First-principles data

At the r²SCAN+rVV10 level, C4H7O2N (P2_1, no. 4) shows a mean C Bader volume of 8.0 Å³, a mean H Bader volume of 5.0 Å³, a mean O Bader volume of 17.5 Å³ and a mean N Bader volume of 12.1 Å³.